crystal  case  theory  remark  result
gas-phase reaction HfCpCl3 + B(OH)(OSiH3)2 → Hf(OB(OSiH3)2)CpCl2 + HCl  second reactant: a molecular model of boron's hydroxyl; surface modeled: silica  transition-state theory with Eckart tunneling on PW6B95-D3(BJ)//ωB97X-D3(BJ)  not checked against measurements  log10 rate constant (cm3 molecule-1 s-1, 100 °C, high-P limit) -19.9; log10 rate constant (cm3 molecule-1 s-1, 200 °C, high-P limit) -19.2; log10 rate constant (cm3 molecule-1 s-1, 300 °C, high-P limit) -18.7; log10 rate constant (cm3 molecule-1 s-1, 400 °C, high-P limit) -18.3
gas-phase reaction HN(CH3)2 + SiF(OSiH3)3 → HF + Si(OSiH3)3(N(CH3)2)  second reactant: a molecular model of a fluoride; surface modeled: silica  PW6B95-D3(BJ)//ωB97X-D3(BJ)  not checked against measurements; the saddle lies below the separated products  activation enthalpy at 298 K relative to the separated reactants on the singlet surface 57.3 kJ/mol
otherwise hydrogen-covered germanium (110) face  band of the wag of PH2 bonded to Ge (one mode per cell) at the reacting site after the step PH3(g) → PH2* + H* (at two bonded surface atoms (bare Ge and bare Ge)), 1.4 nm² cell  rev-vdW-DF2  not checked against measurements; the product may have lower forms  absolute IR intensity A per cell (E-field perpendicular to the surface) 2.7 km/mol
a-SiO₂ with a surface OH coverage of 4.1 per nm²  reaction O-H* + Ru(PhEt)(Et-chd) → O-Ru(PhEt)(Et-chd·H)* (Ru(PhEt)(Et-chd) = (1-ethyl-1,4-cyclohexadiene)(ethylbenzene)ruthenium) at a full inhibitor layer of trimethoxy(propyl)silane (bound by Si(nPr)(OMe)3 + H* → SiC5H13O2* + CH4O; 2.8 per nm²), less one molecule per cell,, 1.45 nm² cell, gas at 10 Pa  transition-state theory on r2SCAN+rVV10  not checked against measurements; from a constrained structure, not a true saddle; one patch of a glass that a learned potential made; the product can fall back, so it assumes a further step that takes 1 s; the slab has a lower form; with estimated vibrations  log10 of the net rate per site in s⁻¹ at 150 °C, ignoring competing reactions -18.9; log10 of the net rate per site in s⁻¹ at 250 °C, ignoring competing reactions -17.4; log10 of the net rate per site in s⁻¹ at 350 °C, ignoring competing reactions -17.2